Calculated properties

PBE predicts that Bi3Li2NaS6 (space group C2/m) has a cell volume per atom of 23 Å³ per atom. r2SCAN predicts that Ga2InPt3La3 (space group Amm2) has a cell volume per atom of 23 Å³ per atom. r2SCAN gives the (11-20) face of Al2GaSrSi (space group P-3m1) (film thickness 4.2 Å) a work function of 3.8 eV. LDA gives a sheet of ZrSSe (space group P-3m1) (2 layers) an EA of 5.4 eV. PBE gives a (001) film of CrP (about 9 Å thick, with As for the outermost P) (remark: doubtful) an electronic DOS in a window of about ±0.2 eV centered on the Fermi energy of 0.741 states/eV per atom, a spin polarisation in the vicinity of the Fermi level of -7.31 % and a max. atomic spin moment ms of 1.652 Bohr magnetons. r2SCAN gives a free-standing 2D crystal of BiSbTa2Se8 a work function of 5.6 eV. PBE predicts that a neutral vacancy on the W sublattice in WNb (space group Cmmm) (supercell size: 32 atoms) has an electronic DOS in a window of about ±0.4 eV centered on the Fermi energy of 0.790 states/eV per atom. mBJ predicts that In3Ga3As2PSb3 (space group Pm) has an effective mass of electrons of 0.06 m₀. MS2 gives a neutral vacancy on the Li sublattice in lithium hexafluorohafnate (Li2HfF6) (space group P-31m) (supercell size: 27 atoms) a calculated largest spacing between adjacent energy levels near the Fermi level of 7.731 eV and a calculated HOMO-LUMO gap of 0.000 eV. revTPSS predicts that the (1 1 0) face of thortveitite-type magnesium diarsenate (space group C2/m) (film thickness 5.1 Å) has an EA of 3.9 eV. r2SCAN gives Al at the Sn position in SnGe (space group F-43m) (on 1 of 16 sublattice sites) (remark: doubtful: it includes the strain energy of another functional's geometry) a substitutional energy of 0.0 eV. PBE+D3(BJ) gives Ga2AlInO6 (space group R3) (remark: doubtful: it includes the strain energy of another functional's geometry) a ΔHf of -2.1 eV per atom. r2SCAN+rVV10 gives Pt2GeSi (space group P2_1/c) a calculated band gap Eg of 0.0 eV. PBEsol predicts that Ni substituting for Mn in Mg3MnO4 (space group C2/m) (1 in 6) has a total spin magnetic moment of the cell of 3 Bohr magnetons and a max. atomic spin moment ms of 4.027 Bohr magnetons. PBEsol gives Na2CdSnTe4 (space group I-42m) (remark: without LO-TO splitting) a top zone-centre optical mode of 190 cm^-1. PBE gives the (0 1 0) face of beta-NaFeO2-type magnesium silicon nitride (film thickness 16.2 Å) an E_vac − E_VBM of 5.5 eV. PBEsol gives low quartz (silicon(IV) oxide) a cell parameter a of 4.949 Å, a unit-cell parameter c of 5.442 Å, a crystallographic density Dx of 2.593 g cm⁻³, a ⟨dNN⟩ of 1.621 Å and a closest atom–atom distance of 1.621 Å. As measured, SiO2 (P3221) has a = 4.91, c = 5.371 Å (α-quartz, natural mineral, XRD Rietveld) and a density of 2651 kg/m³ (quartz, single crystal, trigonal 32). r2SCAN predicts that a neutral Sn vacancy (site 1 of 3) in Sn3Ge2SiN8 (space group Pm) (28-atom cell) has an average nearest-neighbor outward relaxation at the defect site of 0.099 Å and a maximum atomic displacement in the host lattice of 0.402 Å. MEAM (force field) predicts that Fe2Mn (space group P-3m1) has a lowest zone-centre optic mode frequency (negative when imaginary) of 149.3 cm^-1. vdW-DF-cx predicts that a neutral O interstitial defect in NbAlCd2S6 (space group R3) (supercell size: 30 atoms) has a calculated largest spacing between adjacent energy levels near the Fermi level of 0.843 eV and a calculated HOMO-LUMO gap of 0.843 eV. PET-MAD-S 1.6 (machine-learned potential) gives AlSc2YN4 (space group R3m) (remark: without LO-TO splitting) a top zone-centre optical mode of 703 cm^-1. r2SCAN gives β-trigermanium tetranitride a cell volume per atom of 12 Å³ per atom. HSEsol predicts that neutral antisite P on the As sublattice (site 4 of 5) in In6PAs5 (space group Cm) (supercell size: 36 atoms) has a calculated largest spacing between adjacent energy levels near the Fermi level of 0.457 eV and a calculated HOMO-LUMO gap of 0.457 eV. GLLB-SC gives a sheet of BN (space group P-6m2) (4 layers) a hole conductivity effective mass (directional harmonic mean) of 1.242 m₀.